DFT results

Calculations on Sr_{C} in 3C-silicon carbide [F-43m] with r2SCAN with HSE06 band edges (remark: an unsure finite-size correction) yield a (4+/3+) level relative to the valence band maximum of 0.80 eV and a (4+/3+) level's depth below the conduction band minimum of 1.43 eV.

Calculations on C_{i} in boron nitride [F-43m] with G0W0@r2SCAN + r2SCAN relaxation energies (remark: a lower state may be missing; a charge may not be stable; the host's gap may be too narrow; not converged with the cell's size; not checked against measurements) yield a (1-/2-) level relative to the valence band maximum of 6.06 eV.

With DD-r2SCAN, we obtain for the V_{Si}–C_{Si} center in zinc-blende SiGe (ordered alloy, total magnetic moment 1 μB for q = -1 and 0 μB for q = -2) (remark: the spin is unsure; the same atoms are lower as another defect) a (1-/2-) level relative to the valence band maximum of 0.76 eV and a (1-/2-) level's depth below the conduction band minimum of 0.34 eV.

Calculations on Gd_{C} in diamond (carbon) with r2SCAN with HSE06 band edges (remark: not converged with the cell's size; an unsure finite-size correction; the host's gap may be too narrow; this method missed its lab check; 4f levels left out) yield a (2+/1+) level relative to the valence band maximum of 0.42 eV and a (2+/1+) level's depth below the conduction band minimum of 4.87 eV.

With HSE06, we obtain for the H_{i}–H_{i} center in ferroelectric orthorhombic hafnium oxide (lowest-energy configuration for each charge state) (remark: not checked against measurements) a (0/2-) level relative to the valence band maximum of 4.09 eV, a pressure coefficient of the (0/-2) charge transition level with respect to the valence band edge of 4 meV/GPa and a d[E_C − ε(0/-2)]/dP of 5 meV/GPa.

Calculations on the H_{i}–Li_{Ga} center in monoclinic gallium oxide (lowest-energy configuration for each charge state) with r2SCAN (remark: not checked against measurements) yield an acceptor ionization energy (0/1-) of 0.59 eV, a pressure coefficient of the (0/-1) charge transition level with respect to the valence band edge of -5 meV/GPa and a d[E_C − ε(0/-1)]/dP of 50 meV/GPa.

With r2SCAN+rVV10+SOC, we obtain for Br on Se's site in free-standing monolayer 1T-PtSe2 (remark: such values missed their lab check) a (1+/0) level relative to the valence band maximum of 0.56 eV, a donor ionization energy (1+/0) of 0.84 eV, an absolute (+1/0) transition level (vacuum level = 0) of -5.19 eV, an acceptor ionization energy (0/1-) of 1.46 eV, a (0/1-) level's depth below the conduction band minimum of -0.06 eV and an absolute (0/-1) transition level (vacuum level = 0) of -4.29 eV.

With r2SCAN with HSE06 band edges + a hydrogenic model with r2SCAN's band mass, we obtain for interstitial Al in anatase TiO2 [I41/amd] (remark: a lower state may be missing; the host's gap is unsure) a (3+/2+) level relative to the valence band maximum of 3.59 eV, a (3+/2+) level's depth below the conduction band minimum of 0.04 eV, a (2+/1+) level relative to the valence band maximum of 3.62 eV, a (2+/1+) level's depth below the conduction band minimum of 0.02 eV, a (1+/0) level relative to the valence band maximum of 3.63 eV and a donor ionization energy (1+/0) of 0.00 eV.

Calculations on As on O's site in HfZrO4 [P21] (an ordered alloy, on the 2a site with 2 Zr + 1 Hf + 1 O neighbours at a mean 2.21 Å) with r2SCAN with HSE06 band edges (remark: the host's gap may be too narrow; this method missed its lab check) yield a (3+/1+) level relative to the valence band maximum of 2.56 eV and a (3+/1+) level's depth below the conduction band minimum of 3.14 eV.

Calculations on the in-layer C interstitial defect in free-standing ML 2H-MoTe2 with r2SCAN+rVV10+SOC (remark: such values missed their lab check) yield a (2+/1+) level relative to the valence band maximum of -0.37 eV, a (2+/1+) level's depth below the conduction band minimum of 1.41 eV, an absolute (+2/+1) transition level (vacuum level = 0) of -5.32 eV, a (1+/0) level relative to the valence band maximum of -0.02 eV, a donor ionization energy (1+/0) of 1.06 eV and an absolute (+1/0) transition level (vacuum level = 0) of -4.97 eV.

Calculations on sulfur adatom on free-standing single-layer 1T-ZrS2 with HSE06 (remark: such values missed their lab check) yield a (2+/0) level relative to the valence band maximum of 0.32 eV, a (2+/0) level's depth below the conduction band minimum of 1.74 eV, an absolute (+2/0) transition level (vacuum level = 0) of -6.79 eV, a (0/2-) level relative to the valence band maximum of 1.95 eV, a (0/2-) level's depth below the conduction band minimum of 0.11 eV and an absolute (0/-2) transition level (vacuum level = 0) of -5.16 eV.

With r2SCAN with HSE06 band edges, we obtain for W_{Ga} in GaAl7N8 [Cm] (atomically ordered alloy) (remark: spin-orbit coupling matters here, and is left out; less sure for a partly filled d or f shell; the host's gap may be too narrow) a (2+/1+) level relative to the valence band maximum of 2.27 eV, a (2+/1+) level's depth below the conduction band minimum of 2.96 eV, a (1+/0) level relative to the valence band maximum of 4.06 eV, a donor ionization energy (1+/0) of 1.17 eV, an acceptor ionization energy (0/1-) of 4.72 eV and a (0/1-) level's depth below the conduction band minimum of 0.51 eV.

With HSE06, we obtain for Br_{Te} in t-tellurium (remark: an unsure finite-size correction; spin-orbit coupling matters here, and is left out; a charge may not be stable; this method missed its lab check) a (1+/0) level relative to the valence band maximum of 0.48 eV, a donor ionization energy (1+/0) of 0.24 eV, an acceptor ionization energy (0/1-) of 0.57 eV and a (0/1-) level's depth below the conduction band minimum of 0.16 eV.

With DD-PBE0 on r2SCAN geometries, we obtain for an extra Sr atom in amorphous SiO2 (mean over cells' lowest sites) (remark: not checked against measurements; a learned potential made the glass) a (2+/0) level relative to the valence band maximum of 6.99 eV.

Calculations on Al on In's site in bixbyite In2O3 [Ia-3] (in its lowest form at each charge) with DD-r2SCAN (remark: its two charges lie on unlike sites or axes; not checked against measurements) yield a (1+/0) level relative to the valence band maximum of 0.83 eV, a pressure coefficient of the (+1/0) charge transition level with respect to the valence band edge of -14 meV/GPa and a d[E_C − ε(+1/0)]/dP of 50 meV/GPa.

Calculations on an interstitial Y impurity in hydrogenated silicon carbonitride dielectric (amorphous SiCN:H, [H] = 39 at.%) (average of the lowest-energy sites of the cells) with r2SCAN (remark: not checked against measurements; the glass is a bond-switching model) yield a (3+/1+) level relative to the valence band maximum of 0.18 eV and a (1+/0) level relative to the valence band maximum of 2.85 eV.

With HSE06, we obtain for W on Se's site in free-standing monolayer WSSe (Janus 2H) (remark: such values missed their lab check) an acceptor ionization energy (0/1-) of 1.90 eV, a (0/1-) level's depth below the conduction band minimum of 0.34 eV and an absolute (0/-1) transition level (vacuum level = 0) of -3.92 eV.

Calculations on Se replacing one Ge atom in isolated 1L puckered GeSe with dielectric-dependent range-separated hybrid r2SCAN (remark: an unsure charge correction; such values missed their lab check) yield a (1-/2-) level relative to the valence band maximum of 1.55 eV, a (1-/2-) level's depth below the conduction band minimum of 1.11 eV and an absolute (-1/-2) transition level (vacuum level = 0) of -3.97 eV.

With G0W0@r2SCAN + r2SCAN relaxation energies, we obtain for interstitial As in α-Si3N4 [P31c] (remark: a lower state may be missing; the host's gap may be too narrow; not converged with the cell's size; not checked against measurements) a (2+/1+) level relative to the valence band maximum of 2.29 eV, a (1+/0) level relative to the valence band maximum of 3.06 eV, an acceptor ionization energy (0/1-) of 3.79 eV, a (1-/2-) level relative to the valence band maximum of 5.37 eV and a (2-/3-) level relative to the valence band maximum of 5.55 eV.

Calculations on a double Se vacancy on adjacent sites of one atomic plane in an isolated puckered SnSe monolayer with dielectric-dependent range-separated hybrid r2SCAN (remark: one charge is never the lowest in HSE06 (negative U); an unsure charge correction; such values missed their lab check) yield a (1-/2-) level relative to the valence band maximum of 1.37 eV, a (1-/2-) level's depth below the conduction band minimum of 0.82 eV and an absolute (-1/-2) transition level (vacuum level = 0) of -3.71 eV.

Calculations on Ag_{Ge} in tetragonal germanium dioxide (lowest-energy configuration for each charge state) with DD-r2SCAN (remark: not checked against measurements) yield a (1+/0) level relative to the valence band maximum of 1.35 eV, a pressure coefficient of the (+1/0) charge transition level with respect to the valence band edge of 18 meV/GPa and a d[E_C − ε(+1/0)]/dP of 34 meV/GPa.

As measured, GaAs (F-43m) has a defect level above the valence band of 0.238 eV (for Ag, acceptor, substitutional on Ga site, luminescence) and a defect level above the valence band of 0.238 eV (for Ag, acceptor, second of two levels). Calculations on Ag on Ga's site in zinc-blende GaAs [F-43m] with HSE06 (remark: spin-orbit coupling matters here, and is left out; may be too deep; less sure for a partly filled d or f shell) yield an acceptor ionization energy (0/1-) of 0.31 eV, a (0/1-) level's depth below the conduction band minimum of 1.04 eV, a (1-/2-) level relative to the valence band maximum of 0.72 eV and a (1-/2-) level's depth below the conduction band minimum of 0.63 eV.

With DD-RSH-CAM, we obtain for F_{P} in zinc-blende aluminum phosphide a (2+/0) level relative to the valence band maximum of 1.27 eV and a (2+/0) level's depth below the conduction band minimum of 1.22 eV.

Calculations on N_{O} in hexagonal lanthanum oxide [P-3m1] (at the 1a Wyckoff position with 6 La + 6 O neighbours, average distance 2.94 Å) with G0W0@r2SCAN + r2SCAN relaxation energies (remark: r2SCAN misplaces the host's 4f levels; the host's gap may be too narrow; not converged with the cell's size; not checked against measurements) yield an acceptor ionization energy (0/1-) of 2.35 eV.